- Ga on As's site near the interface of Al2O3 on As-terminated GaAs(001), 1.5 Å into the GaAs from interface 2, the lower As-terminated (001) face of GaAs against Al2O3, at a site bonded to 1 Al + 1 As + 2 Ga: hybrid DFT (HSE06) (remark: one site in one model; this method missed its lab check) vertical CTL from q = -1 to q = -2 with respect to the GaAs VBM 1.18 eV, E_relax after vertical transition (-1 → -2) 0.32 eV, vertical CTL from q = -2 to q = -1 with respect to the GaAs VBM 0.57 eV, E_relax after vertical transition (-2 → -1) 0.30 eV, ΔQ (-1/-2) 3.5 amu^½ Å
- near-interface P vacancy in a pseudomorphic In₀.₅Ga₀.₅P/GaAs(001) heterostructure, In₀.₅Ga₀.₅P side of interface 1, d = 6.3 Å, NN = 2 Ga + 2 In: hybrid DFT (HSE06) (remark: one site in one model; one charge is only metastable; this method missed its lab check; includes rebonding) vertical CTL from q = -1 to q = -2 with respect to the GaAs VBM 1.67 eV, E_relax after vertical transition (-1 → -2) 0.32 eV, vertical CTL from q = -2 to q = -1 with respect to the GaAs VBM 0.89 eV, E_relax after vertical transition (-2 → -1) 0.46 eV, ΔQ (-1/-2) 10.4 amu^½ Å